DFT results

wurtzite GaN (space group P63mc), As on N's site next to Fe on Ga's site, charge 0, spin 5/2, about C3v symmetry, nucleus: Ga with 4 N at 1.93 to 1.97 Å, 2.89 Å from the atom with the most spin, mean of 3 alike
functional: HSE06
remark: the isotropic part lacks core polarization
principal ⁶⁹Ga hyperfine value (smallest in size): 4.52 MHz
principal ⁶⁹Ga hyperfine value (middle in size): 5.50 MHz
principal ⁶⁹Ga hyperfine value (largest in size): 7.39 MHz

beta-Ga<sub>2</sub>O<sub>3</sub>, S–Fe defect pair (S<sub>O</sub>–Fe<sub>Ga</sub>), charge +2, spin 5/2, on the O site with 3 Ga at a mean 1.91 Å and the Ga site with 6 O at a mean 2.00 Å, about C1 symmetry, nucleus: Ga with 4 O at 1.84 to 1.86 Å, 3.37 Å from the atom with the most spin
functional: HSE06
remark: the isotropic part lacks core polarization
principal ⁶⁹Ga hyperfine value (smallest in size): 5.74 MHz
principal ⁶⁹Ga hyperfine value (middle in size): 6.26 MHz
principal ⁶⁹Ga hyperfine value (largest in size): 8.58 MHz